Computed values

With r2SCAN+rVV10, we obtain for CsNaTe in P4/nmm, #129 a number of 5p electrons per cesium atom in filled states of 6.0, a normalized first moment of the occupied Cs 5p projected density of states about the VBM of -8.48 eV, a number of 5s electrons per tellurium atom in filled states of 1.8, a normalized first moment of the occupied Te 5s projected density of states about the VBM of -9.19 eV, a number of 5p electrons per tellurium atom in filled states of 5.3 and a normalized first moment of the occupied Te 5p projected density of states about the VBM of -0.65 eV.

With r2SCAN, we obtain for ordered MgIn0.5Ga0.5 in P4/mmm, #123 a number of 5s electrons per indium atom in filled states of 1.4, an indium 5s band centre (filled states only, Fermi level at zero) of -5.55 eV, a number of 5p electrons per indium atom in filled states of 2.8, an indium 5p band centre (filled states only, Fermi level at zero) of -3.17 eV, a number of 4s electrons per gallium atom in filled states of 1.5 and a gallium 4s band centre (filled states only, Fermi level at zero) of -5.86 eV.

With r2SCAN, we obtain for Cr2MnGaN in Pmm2, #25 a number of 4p electrons per gallium atom in filled states of 2.6, a gallium 4p band centre (filled states only, Fermi level at zero) of -3.21 eV, a number of 2p electrons per nitrogen atom in filled states of 4.3 and a nitrogen 2p band centre (filled states only, Fermi level at zero) of -5.97 eV.

With r2SCAN, we obtain for Y4C2SbS in P-6m2, #187 a number of 4d electrons per yttrium atom in filled states of 1.9, a number of 2p electrons per carbon atom in filled states of 3.4, a carbon 2p band centre (filled states only, Fermi level at zero) of -1.55 eV, a number of 5s electrons per antimony atom in filled states of 1.6, an antimony 5s band centre (filled states only, Fermi level at zero) of -9.20 eV and a number of 5p electrons per antimony atom in filled states of 3.6.

With r2SCAN, we obtain for CaNi4B in P6/mmm a number of 3d electrons per nickel atom in filled states of 8.9, a nickel 3d band centre (filled states only, Fermi level at zero) of -1.83 eV, a number of 2p electrons per boron atom in filled states of 2.8 and a boron 2p band centre (filled states only, Fermi level at zero) of -4.28 eV.

Calculations on Sc2NiAs2 in P6_3mc, #186 with r2SCAN yield a number of 3d electrons per scandium atom in filled states of 1.9, a scandium 3d band centre (filled states only, Fermi level at zero) of -3.08 eV, a number of 3d electrons per nickel atom in filled states of 8.9, a nickel 3d band centre (filled states only, Fermi level at zero) of -2.51 eV, a number of 4s electrons per arsenic atom in filled states of 1.6 and an arsenic 4s band centre (filled states only, Fermi level at zero) of -11.94 eV.

With r2SCAN+rVV10, we obtain for C24H16Cl4I2N4O4Ru2 in P-1 a number of 3p electrons per chlorine atom in filled states of 5.5 and a normalized first moment of the occupied Cl 3p projected density of states about the VBM of -1.91 eV.

With r2SCAN+rVV10, we obtain for YMo6Te8 in R-3, #148 a number of 4d electrons per yttrium atom in filled states of 1.9, a number of 4d electrons per molybdenum atom in filled states of 5.3, a molybdenum 4d band centre (filled states only, Fermi level at zero) of -2.41 eV, a number of 5s electrons per tellurium atom in filled states of 1.7, a tellurium 5s band centre (filled states only, Fermi level at zero) of -11.66 eV and a number of 5p electrons per tellurium atom in filled states of 4.3.